First-principles data

| crystal | space group | case | method | remark | result |
|---|---|---|---|---|---|
| CdBeS2 | I-42d | vanadium-for-Cd substitution | r2SCAN with HSE06 band edges | - | E(+1/+2) - E_VBM 0.10 eV; E_CBM - E(+1/+2) 3.43 eV; E(0/+1) - E_VBM 1.77 eV; donor ionization energy (0/+1) 1.75 eV; acceptor ionization energy (-1/0) 3.46 eV; E_CBM - E(-1/0) 0.06 eV |
| SrCaNi(PO4)2 (001) surface | P-1 | top layer Ni, then O | r2SCAN+U | - | outward relaxation of surface Ni atoms relative to the slab center -0.38 Å |
| hexagonal BN | - | (H_i + N_B) complex | hybrid DFT (HSE06) | the host may rearrange around N_B(-1) | pair binding energy for (N_B-H_i)′′ formed from N_B′ + H_i′ (isolated defects minus complex) 1.78 eV |
| theta-Al2O3 | - | (V_Al + Hf_Al) complex | DFT (r2SCAN) | v_Al(-3) may not be converged | pair binding energy for (Hf_Al-V_Al)′′ formed from Hf_Al• + V_Al′′′ (isolated defects minus complex) 1.66 eV |
| BaIr2Si9 (111) surface | C2/c | top layer BaSi, then 4 Si, from the bulk band edges | hybrid DFT (HSE06) | - | ionization potential (IP) 3.76 eV |
| BaP8 | P-1 | C_P defect, 2i Wyckoff site with reduced coordinates (0.1, 0.73, 0.96) | hybrid DFT (HSE06) | - | E(0/+1) - E_VBM 0.04 eV; donor ionization energy (0/+1) 1.40 eV; acceptor ionization energy (-1/0) 0.53 eV; E_CBM - E(-1/0) 0.92 eV |
| TiSbSe4 | C2/m | - | r2SCAN+rVV10 | - | E_f -0.73 eV atom⁻¹ |
| Hg(OH)F | P212121 | (100) surface, ending in H over O, F and 2 Hg, from the bulk band edges | DFT (r2SCAN) | - | CBM depth below vacuum 5.21 eV |